## KNa₂AsO₄ in No. 121
DFT-HSE06 results
calculated energy gap: 5.45 eV

## MgZnHg2SeTe3 in Pm
PET-OMat-S (machine-learned potential) results
ΔE vs. Pmm2 order: -3.620 meV/atom

## Ag₃PS₄ in No. 31, +6.75% shear strain between [001] and [010]
DFT-r2SCAN results
effective mass of electrons: 0.24 mₑ

## B1 ZnS
DFT-PBEsol results
density of states within about 0.2 eV of the Fermi energy: 0.240 states/eV per atom
Fermi velocity averaged over the Fermi surface: 3.665 10⁵ m/s